First-principles data

formula, space group, case, functional, remark, result
intermetallic TiMoAl4, C2/m, -, EAM (force field), doubtful: it relaxed to a cell whose proportions differ from the given one's by over 8%, lowest zone-center optical phonon frequency (negative if imaginary) 48.33 cm^-1
niobium molybdenum nitride NbMoN2, P3m1, -, PET-MAD-S 1.6 (machine-learned potential), -, bulk modulus K 262 GPa
gamma-CuTi-type TiAg, -, "(100) facet, 10.1 Å thick film", PBEsol, -, work function φ 3.72 eV
D022 VAl3, -, "In at the Al position (site 1 of 2), 1 of 27 replaced", revPBE, -, mean density of states in a window of roughly ±0.4 eV centred on EF 0.283 states/eV per atom
ordered In0.5Ga0.5S, R3m, "Sb at the S position (next to 3 Ga), with 12.5% antimony", rSCAN, -, calculated widest band gap in the vicinity of the Fermi level 0.329 eV; calculated HOMO-LUMO energy gap ΔEHL 0.000 eV
GeCu2O4, Fddd, "Sb at the Ge position, 1 of 4 replaced", PBEsol, -, mean density of states in a window of roughly ±0.4 eV centred on EF 0.484 states/eV per atom
intermetallic CoAg3, Pm-3m, -, MACE-MPA-0 (machine-learned potential), -, modulus of rigidity (Hill average) 35.53 GPa; aggregate Young's modulus Y (VRH) 95.31 GPa; max. Γ phonon freq. (computed cell) 165.3 cm^-1; ΔE_mix vs. Fm-3m Ag and Fm-3m Co 347.4 meV/atom; VRH Poisson's ratio 0.341; polycrystalline longitudinal elastic wave velocity vl 3.913 km/s
Zr3Te2S, R32, "(10-10) facet, 7.4 Å thick film", PBE, -, work function φ 3.56 eV